Computed values

| crystal | space group | method | result |
|---|---|---|---|
| La₄SiTeS₂ | P2/m | r²SCAN+rVV10 | Bader partial charge averaged over La sites 1.57 e; Bader partial charge averaged over Si sites -1.90 e; Bader partial charge averaged over Te sites -1.36 e; Bader partial charge averaged over S sites -1.51 e |
| CaSe | P63/mmc | r²SCAN+rVV10 | Bader partial charge averaged over Ca sites 1.49 e; Bader partial charge averaged over Se sites -1.49 e |
| NaBiHgCl₆ | P3̄1c | r²SCAN+rVV10 | Bader partial charge averaged over Na sites 0.89 e; Bader partial charge averaged over Bi sites 1.77 e; Bader partial charge averaged over Hg sites 0.97 e; Bader partial charge averaged over Cl sites -0.61 e |
| Na₂BeH₄ | Pnma | DFT-r2SCAN | Bader partial charge averaged over Na sites 0.86 e; Bader partial charge averaged over Be sites 1.60 e; Bader partial charge averaged over H sites -0.83 e |
| Sc₄AgIn₃ | P4/mmm | DFT-r2SCAN | Bader partial charge averaged over Sc sites 1.35 e; Bader partial charge averaged over Ag sites -1.46 e; Bader partial charge averaged over In sites -1.31 e |
| Sc6OsTe2 | P-62m | DFT-r2SCAN | Bader partial charge averaged over Sc sites 1.29 e; Bader partial charge averaged over Os sites -3.96 e; Bader partial charge averaged over Te sites -1.89 e |
| MnPd₁₄Au | P4/mmm | DFT-r2SCAN | Bader partial charge averaged over Mn sites 0.98 e; Bader partial charge averaged over Pd sites -0.06 e; Bader partial charge averaged over Au sites -0.16 e |
| Sr₅Ag₃ | I4/mcm | DFT-r2SCAN | Bader partial charge averaged over Sr sites 1.14 e; Bader partial charge averaged over Ag sites -1.85 e |
| Na₂AgCdBr₆ | P1 | r²SCAN+rVV10 | Bader partial charge averaged over Na sites 0.87 e; Bader partial charge averaged over Ag sites 0.68 e; Bader partial charge averaged over Cd sites 1.08 e; Bader partial charge averaged over Br sites -0.58 e |
| SrCoGe₃ | I4mm | DFT-r2SCAN | Bader partial charge averaged over Sr sites 1.35 e; Bader partial charge averaged over Co sites -0.40 e; Bader partial charge averaged over Ge sites -0.32 e |
| Ba₄Ge₅Si₂ | P2/m | DFT-r2SCAN | Bader partial charge averaged over Ba sites 1.19 e; Bader partial charge averaged over Ge sites -0.75 e; Bader partial charge averaged over Si sites -0.52 e |
| CeZrV₂O₆ | R3 | r²SCAN+U | Bader partial charge averaged over Ce sites 2.10 e; Bader partial charge averaged over Zr sites 2.61 e; Bader partial charge averaged over V sites 1.75 e; Bader partial charge averaged over O sites -1.37 e |
| C28H28CoN2O6 | P-1 | r²SCAN+rVV10 | Bader partial charge averaged over N sites -1.31 e; Bader partial charge averaged over H sites 0.06 e; Bader partial charge averaged over Co sites 1.48 e; Bader partial charge averaged over C sites 0.25 e; Bader partial charge averaged over O sites -1.23 e |
| BaLaAg₁₀ | Pmmm | DFT-r2SCAN | Bader partial charge averaged over Ba sites 1.29 e; Bader partial charge averaged over La sites 1.59 e; Bader partial charge averaged over Ag sites -0.29 e |
| Y₂IrSi₂ | P4/mbm | DFT-r2SCAN | Bader partial charge averaged over Y sites 1.56 e; Bader partial charge averaged over Ir sites -1.66 e; Bader partial charge averaged over Si sites -0.73 e |
| La₃Co₃In | Cmcm | DFT-r2SCAN | Bader partial charge averaged over La sites 1.15 e; Bader partial charge averaged over Co sites -0.90 e; Bader partial charge averaged over In sites -0.75 e |
| La₂Pd₄AgGa₃ | P4̄m2 | DFT-r2SCAN | Bader partial charge averaged over La sites 1.62 e; Bader partial charge averaged over Pd sites -0.85 e; Bader partial charge averaged over Ag sites -0.26 e; Bader partial charge averaged over Ga sites 0.14 e |
| ordered CoTeBr₀.₅Cl₀.₅ | Pmm2 | r²SCAN+rVV10 | Bader partial charge averaged over Co sites 0.44 e; Bader partial charge averaged over Te sites 0.04 e; Bader partial charge averaged over Br sites -0.42 e; Bader partial charge averaged over Cl sites -0.55 e |
| LiNiPaS₃ | P2₁/m | DFT-r2SCAN | Bader partial charge averaged over Li sites 0.90 e; Bader partial charge averaged over Ni sites 0.25 e; Bader partial charge averaged over Pa sites 2.19 e; Bader partial charge averaged over S sites -1.11 e |
| PdSnSb | F4̄3m | DFT-r2SCAN | Bader partial charge averaged over Pd sites -0.60 e; Bader partial charge averaged over Sn sites 0.51 e; Bader partial charge averaged over Sb sites 0.10 e |
| Li₆Pd₂O₇ | P1̄ | DFT-r2SCAN | Bader partial charge averaged over Li sites 0.90 e; Bader partial charge averaged over Pd sites 1.45 e; Bader partial charge averaged over O sites -1.18 e |
| Cs8Au4Br3Cl | R-3m | r²SCAN+rVV10 | Bader partial charge averaged over Cs sites 0.81 e; Bader partial charge averaged over Au sites -0.78 e; Bader partial charge averaged over Br sites -0.83 e; Bader partial charge averaged over Cl sites -0.86 e |
| Na₄TlF₅ | C2/m | DFT-r2SCAN | Bader partial charge averaged over Na sites 0.89 e; Bader partial charge averaged over Tl sites 0.80 e; Bader partial charge averaged over F sites -0.88 e |
| TaPt₆Al | P4/mmm | DFT-r2SCAN | Bader partial charge averaged over Ta sites 1.89 e; Bader partial charge averaged over Pt sites -0.66 e; Bader partial charge averaged over Al sites 2.07 e |
| BaSrCaMg | P4mm | DFT-r2SCAN | Bader partial charge averaged over Ba sites 0.79 e; Bader partial charge averaged over Sr sites 1.01 e; Bader partial charge averaged over Ca sites -0.45 e; Bader partial charge averaged over Mg sites -1.35 e |
| Th₂CuAuAl₆ | P4mm | DFT-r2SCAN | Bader partial charge averaged over Th sites 1.58 e; Bader partial charge averaged over Cu sites -2.31 e; Bader partial charge averaged over Au sites -3.24 e; Bader partial charge averaged over Al sites 0.40 e |
| Pt₂HfIn | P6₃/mmc | DFT-r2SCAN | Bader partial charge averaged over Pt sites -1.31 e; Bader partial charge averaged over Hf sites 1.93 e; Bader partial charge averaged over In sites 0.69 e |
| Sc₂NiAl | Pmm2 | DFT-r2SCAN | Bader partial charge averaged over Sc sites 1.40 e; Bader partial charge averaged over Ni sites -1.66 e; Bader partial charge averaged over Al sites -1.14 e |
| ScTiSb | P4/nmm | DFT-r2SCAN | Bader partial charge averaged over Sc sites 1.42 e; Bader partial charge averaged over Ti sites 0.65 e; Bader partial charge averaged over Sb sites -2.07 e |
| BaAs₃ | C2/m | r²SCAN+rVV10 | Bader partial charge averaged over Ba sites 1.34 e; Bader partial charge averaged over As sites -0.45 e |
| C₉H₁₃ClN₂O₅ | P1̄ | r²SCAN+rVV10 | Bader partial charge averaged over C sites 0.33 e; Bader partial charge averaged over H sites 0.14 e; Bader partial charge averaged over O sites -1.09 e; Bader partial charge averaged over N sites -1.32 e; Bader partial charge averaged over Cl sites 3.31 e |
| Ba₂FeTeO₆ | I4/mmm | r²SCAN+U | Bader partial charge averaged over Ba sites 1.60 e; Bader partial charge averaged over Fe sites 1.52 e; Bader partial charge averaged over Te sites 3.37 e; Bader partial charge averaged over O sites -1.35 e |